Simulation summary

Q: What does PBEsol ΔSCF on HSE06 geometries give for a Si atom (bonded to 3 O at 1.60 to 1.61 Å and 1 F at 1.60 Å; bonded to the added F; 2.6 Å into the amorphous SiO2 from the interface at the Si face (0001) of 4H-SiC) at an O vacancy with added F (charge 0; spin moment 1 μB; 1.0 Å into the amorphous SiO2 from the interface at the Si face (0001) of 4H-SiC) in a stack of 4H-SiC slab with SiO<sub>2</sub>-covered polar surfaces (remark: atoms' shifts narrowly missed their lab check; one small model of the interface; the mean of any spin-split line; the frozen core made Si's shifts 12% too large in test molecules)?
A: The Si 2p CLS vs. the same atom with the defect absent is 0.66 eV.